an O vacancy with added F near the interface of amorphous La2O3 on amorphous SiO2, 1.8 Å into the amorphous La2O3 from interface 1 by TASK (remark: one site in one model; the glass itself may hold the carrier; includes a wider rearrangement of the stack; involves a charge at which the stack's own anions bond to each other; an unsure charge correction; the same calculation in HSE06 missed its lab check) => trap energy ET − EV for the +3/+1 transition, with respect to the a-La₂O₃ valence band 0.77 eV